* Hf2MoIn [P4/mmm], at 6 GPa: PET-OMat-S (machine-learned potential) (remark: without LO-TO splitting) highest phonon wavenumber at q = 0 (without LO–TO splitting) 199 cm^-1
* trigonal NaLi2LaP2 [P-3m1, trigonal]: PET-OMat-S+D3(BJ) (machine-learned potential) (remark: without LO-TO splitting) highest phonon wavenumber at q = 0 (without LO–TO splitting) 414 cm^-1
* rocksalt MgSe [Fm-3m, cubic], under uniaxial strain of -4.5% in the [111] direction: LDA (remark: without LO-TO splitting) highest phonon wavenumber at q = 0 (without LO–TO splitting) 210 cm^-1
* Cu2SiS3 [Imm2]: GGA-PBEsol (remark: without LO-TO splitting) highest phonon wavenumber at q = 0 (without LO–TO splitting) 545 cm^-1